formula; symmetry; functional; density of states within about 0.2 eV of the Fermi level [states/eV per atom]
V2Al3; C2/m; HSE06; 0.223